crystal & symmetry & method & bulk modulus [GPa] \\
\hline
SrMgZn3 & I-4m2 & PET-MAD-S 1.6 (machine-learned potential) & 42 \\
Mg$_3$AlGaSe$_6$ & R3m & MACE-MPA-0 (machine-learned potential) & 39 \\
Y$_2$ScAl$_6$ & P6/mmm & PBEsol & 82 \\
KRhSe$_2$ & R3m & PET-OMAD-S (machine-learned potential) & 56 \\
MgTaNi$_2$ & P4/mmm & PBEsol & 116 \\
CaCd$_2$PdPt & Cmcm & PET-MAD-S 1.6 (machine-learned potential) & 84 \\
MgHfAu2 & Fm-3m & PET-OMAD-S (machine-learned potential) & 126 \\
CaPbO$_3$ & C2/m & PBEsol & 96 \\
CsLuO$_2$ & P6$_3$/mmc & MACE-MPA-0 (machine-learned potential) & 89 \\
Ba$_4$SbBiO & I4mm & PBEsol & 34 \\
Ag$_7$P & Fm-3m & GFN1-xTB (tight binding) & 123 \\
InAl$_3$B$_2$P$_6$ & P3m1 & PET-OMat-S (machine-learned potential) & 88 \\